Computed values

When Ba3Sc2Bi4 (C2/m) is calculated with GGA-PBEsol (remark: doubtful: the gap is so narrow that the bands may be inverted), the mean electron mass is 1.09 electron masses.
We ran HSEsol on BaNa4As2 (R-3m) and found that its mean electron mass is 0.11 electron masses.
We ran r2SCAN+rVV10 on ordered Ba0.5Ca0.5TiO3 (Pmm2) and found that its mean electron mass is 0.72 electron masses.
We ran MS1 on ordered BeHg0.5Zn1.5S3 (C2) and found that its mean electron mass is 0.29 electron masses.
We ran HISS on an atomically thin sheet of Sn3S4Se2 (R3) (thickness of 3 layers) and found that its mean electron mass is 0.34 electron masses.
We ran LDA on an atomically thin sheet of CuSe2Cl (P21/c) (thickness of 3 layers) and found that its mean electron mass is 1.11 electron masses.
When FeLaSr2O6 (Fm-3m) is calculated with GGA-PBEsol (remark: not the ground state), the mean electron mass is 0.92 electron masses.
We ran r2SCAN+SOC on K2MnH6 (Fm-3m) (remark: doubtful) and found that its mean electron mass is 2.40 electron masses.
We ran HSE on FeCdCs4F8 (Cmmm) and found that its mean electron mass is 0.48 electron masses.
We ran HSE03 on K4Pd2H6BrCl (Imm2) (remark: doubtful) and found that its mean electron mass is 0.69 electron masses.
We ran GGA-PBEsol on LiS (Fmmm) and found that its mean electron mass is 0.56 electron masses.
When Al2Se2S3 (C2/m) is calculated with r2SCAN+D3(BJ), the mean electron mass is 0.32 electron masses.
When ThNa2As2 (P-3m1) is calculated with r2SCAN-L, the mean electron mass is 0.68 electron masses.
When CaTlSCl (R3m) is calculated with rev-vdW-DF2, the mean electron mass is 1.22 electron masses.
When ordered Mg0.5Cd0.5Te (I-42d) is calculated with HSE, the mean electron mass is 0.15 electron masses.
We ran r²SCAN on ordered AlAs0.2Sb0.8 (Imm2) and found that its mean electron mass is 0.38 electron masses.
We ran r2SCAN+rVV10 on In3AsS3 (Cm) and found that its mean electron mass is 0.14 electron masses.
We ran GGA-PBEsol on CaMg2PBi (P3m1) (remark: doubtful) and found that its mean electron mass is 0.36 electron masses.
We ran GGA-PBEsol on BiSb3W2O12 (Cm) and found that its mean electron mass is 1.01 electron masses.
We ran GGA-PBEsol on ordered SrS0.2Se0.8 (I4/mmm) (remark: doubtful) and found that its mean electron mass is 0.38 electron masses.
When Ca7PbO4Po4 (I-42m) is calculated with GGA-PBEsol, the mean electron mass is 0.36 electron masses.
When InCdLiSe3 (Cm) is calculated with r²SCAN, the mean electron mass is 0.18 electron masses.
When Hg2Zn3S4Se (Cm) is calculated with r²SCAN, the mean electron mass is 0.12 electron masses.
We ran LDA+U on Ba2La2CoTe2O12 (R-3) and found that its mean electron mass is 0.69 electron masses.